wurtzite Al0.75Sc0.25N alloyed with Ca at 4.17% of the metal sites and O at 4.17% of the non-metal sites, stress-free, Al34Sc12Ca2N46O2 SQS supercell, one configuration by PBEsol (remark: the same calculation in r2SCAN+rVV10 missed its lab check) => ε∞ perpendicular to c 5.20, ion-clamped dielectric constant parallel to c 5.46